Calculated properties

compound & symmetry & system & functional & calculated energy gap [eV] \\
\hline
TlGa3AlP5 & R3m & - & PBEsol & 0.58 \\
ScAlNb2O8 & Cm & - & HSE06 & 4.83 \\
cubic perovskite CaZrO$_3$ & - & under an applied pressure of 4.5 GPa & HSE06@PBE & 5.32 \\
Al$_2$B$_4$N$_5$Sb & Cm & - & r2SCAN & 0.00 \\